formula & space group & theory & remark & net magnetization [μ_B/atom] \\
\hline
ZnScNb2N5 & #63 & DFT-r2SCAN & - & 0.00 \\
TeSO & #1 & r2SCAN+rVV10 & - & 0.00 \\
HfZnSi2 & #25 & DFT-r2SCAN & - & 0.00 \\
Sr2FeRuO6 & #225 & DFT-r2SCAN & - & 0.00 \\
NiPd5 & #12 & DFT-r2SCAN & - & 0.43 \\
NaTaWN4 & #129 & DFT-r2SCAN & - & 0.00 \\
Sc2O3 (scandia) & #71 & DFT-r2SCAN & - & 0.00 \\
BaHgSnTe4 & P4/nbm & r2SCAN+rVV10 & - & 0.00 \\
AlSeF7 & #9 & DFT-r2SCAN & - & 0.00 \\
Mn2NiGa & P4/nmm & DFT-r2SCAN & - & 0.25 \\
Mn2AlGe2 & #65 & DFT-r2SCAN & - & 0.06 \\
Sn2GeO6 & #19 & r2SCAN+rVV10 & - & 0.00 \\
BaZnTi2N4 & R-3m & DFT-r2SCAN & - & 0.00 \\
GaAlVO4 & #74 & r2SCAN+U & - & 0.00 \\
2H-niobium diselenide & - & r2SCAN+rVV10 & the magnetic order is undecided & 0.29 \\
Ge2MoO7 & #1 & DFT-r2SCAN & - & 0.00 \\
Mg2SiO4 (magnesium orthosilicate) & #65 & DFT-r2SCAN & - & 0.00 \\
FeInIrS5 & #12 & r2SCAN+rVV10 & - & 0.00 \\
Cs3Al2H9 & #194 & r2SCANh & - & 0.00 \\
RbTiCdAs2 & Cmmm & DFT-r2SCAN & - & 0.00 \\
Al2TiS4 & #115 & r2SCAN+rVV10 & - & 0.00 \\
Cs2Sn2Se3 & #198 & rev-vdW-DF2 & - & 0.00 \\
IrI2Br2 & #2 & r2SCAN+rVV10 & - & 0.00 \\
Cu2Zn3S4 & Cmm2 & r2SCAN+rVV10 & - & 0.00 \\
FePd6Au & #123 & DFT-r2SCAN & - & 0.64 \\
Ba2BiCoO5 & Pnma & r2SCAN+U & - & 0.00 \\
CrHfO5 & #92 & r2SCAN+rVV10 & - & 0.00 \\
SrCaHf2O6 & #63 & DFT-r2SCAN & - & 0.00 \\
Ba2HfOS3 & #62 & DFT-r2SCAN & - & 0.00 \\
In2Sn3Si2 & #139 & DFT-r2SCAN & - & 0.00 \\
MgCdTeSe & #160 & r2SCAN+rVV10 & - & 0.00 \\
YNbPd2Se5 & #12 & r2SCAN+rVV10 & - & 0.00 \\